DFT results

According to rev-vdW-DF2//r²SCAN+rVV10, the reaction O-H* + MoF6 → O-MoF5* + HF on aminated m-HfO2(001) (3.8 μ-NH2 and 3.8 μ-OH per nm²) (1.06 nm² cell) (remark: r2SCAN+rVV10 missed its lab check on barriers; a lower path may exist; includes a surface proton's move; the slab has a lower form) has an activation energy Ea referenced to the adsorbed state of 0.72 eV.

At the r²SCAN+rVV10 level, the reaction O-H* + Mo(NtBu)2(NMe2)2 → O-Mo(NtBu)(NHtBu)(NMe2)2* (Mo(NtBu)2(NMe2)2 = bis(tert-butylimido)bis(dimethylamido)molybdenum) on OH-terminated wz-CoO(0001), 5.7 bridge-bonded OH per nm², a model for cobalt's native oxide (1.40 nm² cell) (remark: this method missed its lab check on barriers) shows an activation energy Ea referenced to the adsorbed state of 0.41 eV and a transition-state energy referenced to the reactants at infinite separation of -1.52 eV.

According to HSE06-D3(BJ)//r²SCAN+rVV10, the reaction N-H* + Y(MeCp)3 → N-Y(MeCp)2* + MeCpH (Y(MeCp)3 = tris(methylcyclopentadienyl)yttrium) on non-crystalline Si3N4 with 4.3 surface NH2 and 4.3 surface NH per square nanometer (1.16 nm² cell) (remark: r2SCAN+rVV10 missed its lab check on barriers; its edge-sharing tetrahedra may be unusually reactive; one patch of a glass that a learned potential made; the reference surface relaxed to a lower form; the slab has a lower form) has an activation energy Ea referenced to the adsorbed state of 1.26 eV and a transition-state energy referenced to the reactants at infinite separation of -0.33 eV.

At the RPBE//r²SCAN+rVV10 level, the reaction C3H7O* → C3H6O + H* at a full inhibitor layer of isopropanol (bound by iPrOH → C3H7O* + ½ H2; 3.4 per nm²) on clean Cu(111) (1.48 nm² cell) (remark: r2SCAN+rVV10 missed its lab check on layers' densities and losses) shows an activation energy barrier of 1.17 eV, a reaction energy to the adsorbed products of 0.22 eV, an energy of reaction to the separated products of -0.28 eV and a by-product desorption energy of -0.50 eV.

According to optB88-vdW//r²SCAN+rVV10, the reaction Co(CO)3(NO) → Co(CO)2(NO)* + CO* on clean TiN(100) (1.16 nm² cell) (remark: r2SCAN+rVV10 missed its lab check on barriers; from a constrained structure, not a true saddle; its electronic state is in doubt; the adsorbed molecule has a nearly broken bond) has an activation energy Ea referenced to the adsorbed state of 0.75 eV.

According to HSE06-D3(BJ)//r²SCAN+rVV10, the reaction O-H* + Mn(EtCp)2 → O-Mn(EtCp)* + EtCpH (Mn(EtCp)2 = bis(ethylcyclopentadienyl)manganese) on methyl-functionalized amorphous SiO2 (model of SiOCH) with 2.8 Si-CH3/nm² and 1.4 OH/nm² (1.45 nm² cell) (remark: r2SCAN+rVV10 missed its lab check on barriers; includes a change of spin, on which the methods differ by about 1 eV; one patch of a glass that a learned potential made; the slab may have a lower form) has an activation energy Ea referenced to the adsorbed state of -0.06 eV.

According to HSE06-D3(BJ)//r²SCAN+rVV10, the reaction Mo(PhEt)2 → Mo(PhEt)* + PhEt (Mo(PhEt)2 = bis(ethylbenzene)molybdenum) on amorphous MoO3 with an OH density of 4.1 nm⁻², as a model of native Mo oxide (1.46 nm² cell) (remark: r2SCAN+rVV10 missed its lab check on barriers; a lower path may exist; from a constrained structure, not a true saddle; one patch of a glass that a learned potential made) has an activation energy Ea referenced to the adsorbed state of 0.91 eV and a transition-state energy referenced to the reactants at infinite separation of -1.62 eV.

At the optB88-vdW//r²SCAN+rVV10 level, the reaction HfCl4 → HfCl3* + Cl* at a full inhibitor layer of acetic acid (bound by AcOH → C2H3O2* + ½ H2; 5.2 per nm²) on bare cubic TaN(100), distorted (1.54 nm² cell) (remark: not checked against measurements; its electronic state is in doubt; the ideal slab's distortion is peculiar to this cell) shows an activation energy Ea referenced to the adsorbed state of 1.76 eV.

According to optB88-vdW//r²SCAN+rVV10, the reaction imidazole → C3H3N2* + H* (by C-H scission) on clean Ru(0001) (1.01 nm² cell) (remark: r2SCAN+rVV10 missed its lab check on barriers; a lower path may exist) has an activation energy Ea referenced to the adsorbed state of 0.39 eV and a transition-state energy referenced to the reactants at infinite separation of -1.16 eV.

At the optB88-vdW//r²SCAN+rVV10 level, the reaction C6H11O* + H2 → C6H12O + H* at a full inhibitor layer of 3-hexyne (bound by hexyne + H* → C6H11*; 2.7 per nm²) on W native oxide, modeled as a-WO3 with 4.1 OH/nm² (1.46 nm² cell) (remark: r2SCAN+rVV10 missed its lab check on layers' densities and losses; one patch of a glass that a learned potential made) shows an activation energy Ea referenced to the adsorbed state of 2.36 eV, a transition-state energy referenced to the reactants at infinite separation of 2.28 eV, a final-state energy with products adsorbed, relative to reactants at infinite separation of 1.15 eV, a ΔEr for non-interacting reactants going to non-interacting products of 1.84 eV and a by-product desorption energy of 0.69 eV.

At the r²SCAN+rVV10 level, the reaction Mo(cht)(CO)2* + H2 → MoH(CO)2(cht·H)* (and then MoC9H10O2 leaves to the gas) on AlN(0001), with NH2 on three in four of the top Al atoms and NH3 on the rest, carrying the product of Mo(cht)(CO)3 → Mo(cht)(CO)2* + CO (1.00 nm² cell) (remark: not checked against measurements; the polar slab has an unscreened field) shows an activation energy Ea referenced to the adsorbed state of 1.52 eV, a transition-state energy referenced to the reactants at infinite separation of 1.43 eV, a final-state energy with products adsorbed, relative to reactants at infinite separation of 0.15 eV, a ΔEr for non-interacting reactants going to non-interacting products of 0.83 eV and a by-product desorption energy of 0.68 eV.

At the rev-vdW-DF2//r²SCAN+rVV10 level, the reaction C2F3O* + H2 → C2HF3O + H* at a full inhibitor layer of CF3COOH (bound by CF3COOH → C2OF3* + O* + ½ H2; 3.4 per nm²) on clean W(110) (1.48 nm² cell) (remark: r2SCAN+rVV10 missed its lab check on layers' densities and losses) shows an activation energy Ea referenced to the adsorbed state of 0.06 eV, a transition-state energy referenced to the reactants at infinite separation of 0.04 eV, a largest step barrier relative to a minimum on the path of 1.05 eV, a final-state energy with products adsorbed, relative to reactants at infinite separation of -0.38 eV, a ΔEr for non-interacting reactants going to non-interacting products of 1.59 eV and a by-product desorption energy of 1.97 eV.

According to ωB97M-V//r²SCAN+rVV10, the reaction MoOCl3* + H2 → MoHCl3(OH)* on O-MoOCl3* product of O-H* + MoOCl4 → O-MoOCl3* + HCl on hydroxylated monoclinic ZrO2(-111) with 4.5 bridging OH/nm² (1.33 nm² cell) (remark: not checked against measurements) has an activation energy Ea referenced to the adsorbed state of 2.16 eV, a transition-state energy referenced to the reactants at infinite separation of 1.96 eV and a final-state energy with products adsorbed, relative to reactants at infinite separation of 0.34 eV.

At the ωB97M-V//r²SCAN+rVV10 level, the reaction [C6H5N]H* + ZnEt2 → [C6H5N]ZnEt* + C2H6 (ZnEt2 = diethylzinc) at a full inhibitor layer of aniline (bound by aniline + OH* → C6H6N* + H2O; 4.5 per nm²), less one molecule per cell, on amorphous Al2O3 with 7.2 OH per 100 Å² of surface (1.11 nm² cell) (remark: not checked against measurements; an unconfirmed saddle; crowded by its periodic images; one patch of a glass that a learned potential made; the slab has a lower form) shows an activation energy Ea referenced to the adsorbed state of 1.50 eV.

At the rev-vdW-DF2//r²SCAN+rVV10 level, the reaction C2H5O* → C2H5* + O* at a full inhibitor layer of ethanol (bound by EtOH → C2H5O* + ½ H2; 5.9 per nm²) on clean Mo(110) (1.54 nm² cell) (remark: r2SCAN+rVV10 missed its lab check on layers' densities and losses; the reference surface relaxed to a lower form; the top and products are at different molecules of the layer) shows an activation energy barrier of 0.82 eV.

According to r²SCAN+rVV10, the reaction MoO2Cl2 → MoO2Cl* + Cl* on Co(0001) precovered with one monolayer of H in threefold fcc hollows (0.84 nm² cell) (remark: this method missed its lab check on barriers; an unconfirmed saddle) has an activation energy Ea referenced to the adsorbed state of 1.26 eV and a transition-state energy referenced to the reactants at infinite separation of 0.80 eV.